Within an optimally tuned hybrid (PBE-based, with a spin-orbit correction), AlCaGeH (P3m1) is found to have a calculated lowest direct band gap minus fundamental band gap from the optimally tuned hybrid of 0.82 eV.
AgKTe (P4/nmm) was studied in an optimally tuned hybrid (PBE-based, with a spin-orbit correction), where its calculated lowest direct band gap minus fundamental band gap from the optimally tuned hybrid equals 0.00 eV.
WTiSb₂O₈ (P1) was studied in an optimally tuned hybrid (PBE-based, with a spin-orbit correction), where its calculated lowest direct band gap minus fundamental band gap from the optimally tuned hybrid equals 0.02 eV.
Within an optimally tuned hybrid (PBE-based, with a spin-orbit correction), Ba6CdSn3Nb2O18 (I4/m) is found to have a calculated lowest direct band gap minus fundamental band gap from the optimally tuned hybrid of 0.00 eV.
Within an optimally tuned hybrid (PBE-based, with a spin-orbit correction), NbCa₃LiN₄ (P-1) is found to have a calculated lowest direct band gap minus fundamental band gap from the optimally tuned hybrid of 0.14 eV.
Rb4Na2Zn2O5 (C2/m) was studied in an optimally tuned hybrid (PBE-based, with a spin-orbit correction), where its calculated lowest direct band gap minus fundamental band gap from the optimally tuned hybrid equals 0.00 eV.
Within an optimally tuned hybrid (PBE-based, with a spin-orbit correction), Li₂SbAs (P2₁2₁2₁) is found to have a calculated lowest direct band gap minus fundamental band gap from the optimally tuned hybrid of 0.07 eV.
Within an optimally tuned hybrid (PBE-based, with a spin-orbit correction), Cr₂AgLi₃O₈ (P-4) is found to have a calculated lowest direct band gap minus fundamental band gap from the optimally tuned hybrid of 0.11 eV.
RbHgCrO4 (C2/m) was studied in an optimally tuned hybrid (PBE-based, with a spin-orbit correction), where its calculated lowest direct band gap minus fundamental band gap from the optimally tuned hybrid equals 0.04 eV.
Ga₂GeO₅ (P-1) was studied in an optimally tuned hybrid (PBE-based, with a spin-orbit correction), where its calculated lowest direct band gap minus fundamental band gap from the optimally tuned hybrid equals 0.08 eV.
Within an optimally tuned hybrid (PBE-based, with a spin-orbit correction), Ruddlesden-Popper Ba2SnO4 (I4/mmm) is found to have a calculated lowest direct band gap minus fundamental band gap from the optimally tuned hybrid of 0.32 eV.
stibiotantalite (TaSbO₄) was studied in an optimally tuned hybrid (PBE-based, with a spin-orbit correction), where its calculated lowest direct band gap minus fundamental band gap from the optimally tuned hybrid equals 0.01 eV.